DFT results

orthorhombic RuW2Ta3 [Cmmm] by DFT-LDA -> density of electronic states g(E) within roughly 0.4 eV on either side of the Fermi level 0.513 states/eV per atom
monoclinic Al2PtPdLa2N2 [P2_1/m], using the La2PdPtGa2N2 cell parameters by GGA-PBEsol -> density of electronic states g(E) within roughly 0.4 eV on either side of the Fermi level 0.352 states/eV per atom
Ti3W3CN5 [P3m1] by DFT-LDA -> density of electronic states g(E) within roughly 0.4 eV on either side of the Fermi level 0.426 states/eV per atom
orthorhombic SnAlFe14 [Cmmm] by HSE12 -> density of electronic states g(E) within roughly 0.4 eV on either side of the Fermi level 0.256 states/eV per atom, spin polarisation in the vicinity of the Fermi level -25.42 %, largest local magnetic moment (spin contribution) 3.131 μB
rhombohedral Pd4SrO8 [R-3m], biaxially strained by +1.5% in the (0001) plane by r²SCAN (remark: doubtful: the average over energy may be far from the value at the Fermi level itself, and can even change the other way) -> density of electronic states g(E) within roughly 0.4 eV on either side of the Fermi level 0.761 states/eV per atom
La4Bi3Te [P2/c], -0.5% biaxial strain in the (100) plane by GGA-PBEsol -> density of electronic states g(E) within roughly 0.4 eV on either side of the Fermi level 0.363 states/eV per atom, ΔE vs. the undeformed cell 0.390 meV atom⁻¹, average in-plane stress (tensile positive) -0.363 GPa
PdPtCu4Zn6 [I4/mmm] by AM05 -> density of electronic states g(E) within roughly 0.4 eV on either side of the Fermi level 0.303 states/eV per atom
trigonal AlGa2NSb2 [P3m1] by DFT-LDA -> density of electronic states g(E) within roughly 0.4 eV on either side of the Fermi level 0.236 states/eV per atom
rhombohedral ZrSc8P6 [R-3], external pressure of 1.5 GPa by r2SCAN+D3(BJ)-ATM -> density of electronic states g(E) within roughly 0.4 eV on either side of the Fermi level 0.431 states/eV per atom
tetragonal InPt2Zr [P4_2/mmc] by r2SCAN+SOC -> density of electronic states g(E) within roughly 0.4 eV on either side of the Fermi level 0.580 states/eV per atom
SrCaMgAl7 [P-4m2], at 4 GPa by r²SCAN -> density of electronic states g(E) within roughly 0.4 eV on either side of the Fermi level 0.225 states/eV per atom
orthorhombic VAg3Se4 [Imm2] by r²SCAN -> density of electronic states g(E) within roughly 0.4 eV on either side of the Fermi level 0.243 states/eV per atom, spin polarisation in the vicinity of the Fermi level 8.35 %, largest local magnetic moment (spin contribution) 0.745 μB